DFT results

compound	symmetry	case	functional	remark	result
Ag$_{9}$InSn$_{2}$	P$\bar{6}$m2	+3% isotropic strain within the (0001) plane	WC	-	DOS near E$_{F}$ (about ±0.4 eV) 0.321 states/eV per atom
CaO$_{3}$Pd	P6$_{3}$/mmc	-	SevenNet-0 (machine-learned potential)	-	ΔE$_{f}$ -1.2 eV atom⁻¹
Cu$_{6}$GeMg	Cmmm	Cmmm-type ordering	LDA	doubtful: it includes the strain energy of another functional's geometry	energy difference ΔE with respect to the P4/mmm ordered configuration 3.773 meV/atom
Au$_{2}$O$_{4}$PTl	I$\bar{4}$2m	-	SevenNet-0 (machine-learned potential)	-	ΔE$_{f}$ -1.0 eV atom⁻¹
Co$_{2}$Lu$_{4}$NiZn	R$\bar{3}$m	-	PBEsol	-	DOS near E$_{F}$ (about ±0.2 eV) 0.693 states/eV per atom; isotropic shear modulus μ (Hill approximation) 47.34 GPa; VRH Young's modulus 123.2 GPa; single-crystal elastic constant C11 165.8 GPa; single-crystal elastic constant C12 74.38 GPa; single-crystal elastic constant C13 71.01 GPa
BiSSbTe$_{2}$	Cm	-	LAK	doubtful: it includes the strain energy of another functional's geometry	ΔE$_{f}$ 0.2 eV atom⁻¹
Sc5Bi4Te	Immm	-	GAM	-	V/N 28 Å^3/atom
HfMo$_{3}$N$_{4}$	C2/m	uniaxial ε_[001] = -3%, ε$_{⊥}$ = 0	vdW-DF-cx	-	calculated electronic band gap 0.0 eV
Co$_{2}$Cu	I4/mcm	-	HSE06	-	calculated electronic band gap 0.0 eV
S$_{4}$Se$_{4}$Ti$_{3}$W	R3m	-	PBEsol	-	DOS near E$_{F}$ (about ±0.4 eV) 0.459 states/eV per atom
AsPdYb	P$\bar{6}$2m	-	HSE12	doubtful: the pseudopotential, basis or grid may have caused an error	DOS near E$_{F}$ (about ±0.2 eV) 0.319 states/eV per atom
Cs2H2Te	C2/c	-	PBEsol	-	elastic Debye temperature θ$_{D}$ 100.2 K